Simulation summary

InK2CsCl4 (P2/m, no. 10); TASK; m_e* 1.12 m_0
MoSiGe (P3_212, no. 153), (0001) biaxial strain, ε = +0.75%; PET-MAD-S 1.6 (machine-learned potential); lowest q = 0 optical phonon frequency ν_opt (minus sign if imaginary) 150.1 1/cm
SrHOI (P63mc); PET-OMat-S (machine-learned potential); volume per atom 23.3 Å^3/atom
Cd3Sb2S4Te2 (R-3m, no. 166), in the unit cell of Ca3Sb2S4Te2; r2SCAN+rVV10; mean nearest-neighbour (NN) spacing 2.838 Å; mean Cd-site bond distance (CN = 6) 2.786 Å
CuBa2O2F (R-3m, no. 166), (0001) biaxial strain, ε = -1%; r2SCAN; a-axis length 4.182 Å; unit-cell edge length c 25.47 Å; ρ_calc 5.027 g/cc; mean nearest-neighbour (NN) spacing 2.230 Å; d_min(Cu–first shell) 1.790 Å; distance from copper to the furthest atom in its first coordination sphere 1.790 Å
Al3B2P3As2 (R3m, no. 160); PBEsol; lowest q = 0 optical phonon frequency ν_opt (minus sign if imaginary) 61.06 1/cm
MgZrAg (P63/mmc); TM; volume per atom 19.3 Å^3/atom
PtSnS3Se (Cm, no. 8); DD-PBE0; theoretical VBM–CBM gap 1.12 eV